Crystal	Symmetry	Method	Result
Ag4InGa3	Imm2	r2SCAN	interband contribution to ε<sub>2</sub> at 3 eV 8.2; interband contribution to ε<sub>2</sub> at 5 eV 2.9
Pd<sub>9</sub>ZnBi<sub>2</sub>	#123	r2SCAN	interband contribution to ε<sub>2</sub> at 3 eV 13; interband contribution to ε<sub>2</sub> at 5 eV 6.1
Mg<sub>2</sub>Ir<sub>3</sub>PtSi<sub>4</sub>	#115	r2SCAN	interband contribution to ε<sub>2</sub> at 0.5 eV 43; interband contribution to ε<sub>2</sub> at 0.75 eV 43; interband contribution to ε<sub>2</sub> at 1 eV 42; interband contribution to ε<sub>2</sub> at 1.25 eV 33; interband contribution to ε<sub>2</sub> at 1.5 eV 29; interband contribution to ε<sub>2</sub> at 2 eV 21
Tl<sub>5</sub>PaS<sub>6</sub>	#12	r²SCAN+rVV10	interband contribution to ε<sub>2</sub> at 3 eV 9.1; interband contribution to ε<sub>2</sub> at 5 eV 11
La<sub>3</sub>Ir<sub>2</sub>Zn<sub>4</sub>	#12	r2SCAN	interband contribution to ε<sub>2</sub> at 3 eV 14; interband contribution to ε<sub>2</sub> at 5 eV 5.9
Mo<sub>3</sub>Cr	#225	r2SCAN	interband contribution to ε<sub>2</sub> at 0.5 eV 73; interband contribution to ε<sub>2</sub> at 0.75 eV 60; interband contribution to ε<sub>2</sub> at 1 eV 41; interband contribution to ε<sub>2</sub> at 1.25 eV 65; interband contribution to ε<sub>2</sub> at 1.5 eV 40; interband contribution to ε<sub>2</sub> at 2 eV 32
CaPdGe<sub>3</sub>	#10	r2SCAN	interband contribution to ε<sub>2</sub> at 0.5 eV 52; interband contribution to ε<sub>2</sub> at 0.75 eV 33; interband contribution to ε<sub>2</sub> at 1 eV 22; interband contribution to ε<sub>2</sub> at 1.25 eV 18; interband contribution to ε<sub>2</sub> at 1.5 eV 15; interband contribution to ε<sub>2</sub> at 2 eV 14
ScPt9In2	P4/mmm	r2SCAN	interband contribution to ε<sub>2</sub> at 0.5 eV 41; interband contribution to ε<sub>2</sub> at 0.75 eV 53; interband contribution to ε<sub>2</sub> at 1 eV 38; interband contribution to ε<sub>2</sub> at 1.25 eV 27; interband contribution to ε<sub>2</sub> at 1.5 eV 24; interband contribution to ε<sub>2</sub> at 2 eV 39
Ca<sub>2</sub>In<sub>5</sub>Sn	#55	r2SCAN	interband contribution to ε<sub>2</sub> at 3 eV 5.1; interband contribution to ε<sub>2</sub> at 5 eV 5.0
NaRu<sub>2</sub>P<sub>2</sub>	#139	r2SCAN	interband contribution to ε<sub>2</sub> at 0.5 eV 26; interband contribution to ε<sub>2</sub> at 0.75 eV 14; interband contribution to ε<sub>2</sub> at 1 eV 12; interband contribution to ε<sub>2</sub> at 1.25 eV 14; interband contribution to ε<sub>2</sub> at 1.5 eV 14; interband contribution to ε<sub>2</sub> at 2 eV 12
La<sub>3</sub>Zn<sub>2</sub>Ga	#65	r2SCAN	interband contribution to ε<sub>2</sub> at 0.5 eV 41; interband contribution to ε<sub>2</sub> at 0.75 eV 27; interband contribution to ε<sub>2</sub> at 1 eV 36; interband contribution to ε<sub>2</sub> at 1.25 eV 38; interband contribution to ε<sub>2</sub> at 1.5 eV 32; interband contribution to ε<sub>2</sub> at 2 eV 23
YCu<sub>2</sub>Ga<sub>3</sub>	#191	r2SCAN	interband contribution to ε<sub>2</sub> at 3 eV 16; interband contribution to ε<sub>2</sub> at 5 eV 9.1
LaPdCuAl	#160	r2SCAN	interband contribution to ε<sub>2</sub> at 0.5 eV 67; interband contribution to ε<sub>2</sub> at 0.75 eV 32; interband contribution to ε<sub>2</sub> at 1 eV 19; interband contribution to ε<sub>2</sub> at 1.25 eV 24; interband contribution to ε<sub>2</sub> at 1.5 eV 20; interband contribution to ε<sub>2</sub> at 2 eV 9.6
Cu<sub>2</sub>PtGa	#59	r2SCAN	interband contribution to ε<sub>2</sub> at 0.5 eV 61; interband contribution to ε<sub>2</sub> at 0.75 eV 38; interband contribution to ε<sub>2</sub> at 1 eV 28; interband contribution to ε<sub>2</sub> at 1.25 eV 24; interband contribution to ε<sub>2</sub> at 1.5 eV 17; interband contribution to ε<sub>2</sub> at 2 eV 13
CaLaMgAg	#99	r2SCAN	interband contribution to ε<sub>2</sub> at 3 eV 7.6; interband contribution to ε<sub>2</sub> at 5 eV 3.6
RhPt<sub>2</sub>Ga<sub>2</sub>	#164	r2SCAN	interband contribution to ε<sub>2</sub> at 3 eV 12; interband contribution to ε<sub>2</sub> at 5 eV 7.4
TiNbMo4	Cmmm	r2SCAN	interband contribution to ε<sub>2</sub> at 3 eV 21; interband contribution to ε<sub>2</sub> at 5 eV 18
Zr<sub>5</sub>Si<sub>3</sub>B	#193	r2SCAN	interband contribution to ε<sub>2</sub> at 3 eV 16; interband contribution to ε<sub>2</sub> at 5 eV 12
La<sub>4</sub>GeAs<sub>2</sub>	#122	r²SCAN+rVV10	interband contribution to ε<sub>2</sub> at 3 eV 13; interband contribution to ε<sub>2</sub> at 5 eV 8.4
NiRhGe<sub>2</sub>	#31	r2SCAN	interband contribution to ε<sub>2</sub> at 0.5 eV 11; interband contribution to ε<sub>2</sub> at 0.75 eV 14; interband contribution to ε<sub>2</sub> at 1 eV 25; interband contribution to ε<sub>2</sub> at 1.25 eV 27; interband contribution to ε<sub>2</sub> at 1.5 eV 24; interband contribution to ε<sub>2</sub> at 2 eV 23
TcO<sub>2</sub>F	#74	r2SCAN	interband contribution to ε<sub>2</sub> at 3 eV 2.4; interband contribution to ε<sub>2</sub> at 5 eV 3.5
cubic perovskite SrTaO<sub>3</sub>	-	r2SCAN	interband contribution to ε<sub>2</sub> at 0.5 eV 0.73; interband contribution to ε<sub>2</sub> at 0.75 eV 0.21; interband contribution to ε<sub>2</sub> at 1 eV 0.09; interband contribution to ε<sub>2</sub> at 1.25 eV 0.04; interband contribution to ε<sub>2</sub> at 1.5 eV 0.02; interband contribution to ε<sub>2</sub> at 2 eV 0.25
Sc<sub>4</sub>C<sub>2</sub>Bi	#166	r2SCAN	interband contribution to ε<sub>2</sub> at 3 eV 9.5; interband contribution to ε<sub>2</sub> at 5 eV 7.2
SrRh<sub>2</sub>InSi	#129	r2SCAN	interband contribution to ε<sub>2</sub> at 0.5 eV 45; interband contribution to ε<sub>2</sub> at 0.75 eV 54; interband contribution to ε<sub>2</sub> at 1 eV 35; interband contribution to ε<sub>2</sub> at 1.25 eV 25; interband contribution to ε<sub>2</sub> at 1.5 eV 25; interband contribution to ε<sub>2</sub> at 2 eV 15
V<sub>6</sub>MnSi	#200	r2SCAN	interband contribution to ε<sub>2</sub> at 0.5 eV 104; interband contribution to ε<sub>2</sub> at 0.75 eV 86; interband contribution to ε<sub>2</sub> at 1 eV 71; interband contribution to ε<sub>2</sub> at 1.25 eV 62; interband contribution to ε<sub>2</sub> at 1.5 eV 52; interband contribution to ε<sub>2</sub> at 2 eV 29
Pd2CuSi4	R-3m	r2SCAN	interband contribution to ε<sub>2</sub> at 3 eV 14; interband contribution to ε<sub>2</sub> at 5 eV 7.6
Pd<sub>8</sub>CuSi<sub>2</sub>	#12	r2SCAN	interband contribution to ε<sub>2</sub> at 3 eV 10; interband contribution to ε<sub>2</sub> at 5 eV 5.3
Ca<sub>2</sub>Ir<sub>4</sub>PtB<sub>4</sub>	#69	r2SCAN	interband contribution to ε<sub>2</sub> at 0.5 eV 9.5; interband contribution to ε<sub>2</sub> at 0.75 eV 14; interband contribution to ε<sub>2</sub> at 1 eV 21; interband contribution to ε<sub>2</sub> at 1.25 eV 23; interband contribution to ε<sub>2</sub> at 1.5 eV 28; interband contribution to ε<sub>2</sub> at 2 eV 21
La<sub>2</sub>NiN<sub>3</sub>	#71	r2SCAN	interband contribution to ε<sub>2</sub> at 0.5 eV 6.9; interband contribution to ε<sub>2</sub> at 0.75 eV 5.8; interband contribution to ε<sub>2</sub> at 1 eV 6.9; interband contribution to ε<sub>2</sub> at 1.25 eV 9.1; interband contribution to ε<sub>2</sub> at 1.5 eV 7.2; interband contribution to ε<sub>2</sub> at 2 eV 6.7
Na<sub>3</sub>AgGe	#63	r2SCAN	interband contribution to ε<sub>2</sub> at 0.5 eV 1.1; interband contribution to ε<sub>2</sub> at 0.75 eV 1.4; interband contribution to ε<sub>2</sub> at 1 eV 5.6; interband contribution to ε<sub>2</sub> at 1.25 eV 20; interband contribution to ε<sub>2</sub> at 1.5 eV 28; interband contribution to ε<sub>2</sub> at 2 eV 20
SmGaSb<sub>2</sub>	#20	r²SCAN+rVV10	interband contribution to ε<sub>2</sub> at 0.5 eV 25; interband contribution to ε<sub>2</sub> at 0.75 eV 24; interband contribution to ε<sub>2</sub> at 1 eV 30; interband contribution to ε<sub>2</sub> at 1.25 eV 19; interband contribution to ε<sub>2</sub> at 1.5 eV 17; interband contribution to ε<sub>2</sub> at 2 eV 17
SrLaSi<sub>3</sub>	#63	r2SCAN	interband contribution to ε<sub>2</sub> at 3 eV 16; interband contribution to ε<sub>2</sub> at 5 eV 7.3